formula	space group	case	theory	remark	result
cubic scandium sesquioxide	Ia-3, cubic	point defect Zr<sub>Sc</sub>, charge -1, on the Sc site with 6 O at 2.08 to 2.16 Å, atom: Sc with 6 O at 2.06 to 2.36 Å, 3.4 Å from the defect	PBEsol ΔSCF on r²SCAN geometries	such values missed their lab check, which had only other elements	core-level Sc 2p binding-energy shift (relative to the same site in the perfect crystal) -1.64 eV; core-level Sc 2p binding-energy shift (relative to the mean over Sc's sites in the perfect crystal) -1.66 eV
wurtzite gallium mononitride	P6<sub>3</sub>mc, hexagonal	Si<sub>Ga</sub>-Sc<sub>Ga</sub>, charge +1, atom: Sc with 4 N at 2.04 to 2.12 Å, part of the defect	HSE06 ΔSCF on r²SCAN geometries	such values missed their lab check, which had only other elements	core-level Sc 2p binding-energy shift (relative to Sc on Ga's site at charge 0) 0.57 eV
ordered Hf<sub>0.5</sub>Zr<sub>0.5</sub>O<sub>2</sub>	Pc, monoclinic	Sc<sub>Hf</sub>-N<sub>O</sub>, polar orthorhombic phase, Hf and Zr in alternate (001) planes, charge +2, on the O site with 2 Hf at 2.04 to 2.13 Å and 1 Zr at 2.17 Å, atom: Sc with 6 O at 2.01 to 2.25 Å and 1 N at 2.09 Å, part of the defect	r²SCAN ΔSCF	such values missed their lab check, which had only other elements	core-level Sc 2p binding-energy shift (relative to Sc on Hf's site at charge -1) -0.34 eV; initial-state part of the Sc 2p shift (relative to Sc on Hf's site at charge -1) -0.31 eV; final-state (screening) part of the Sc 2p shift (relative to Sc on Hf's site at charge -1) -0.03 eV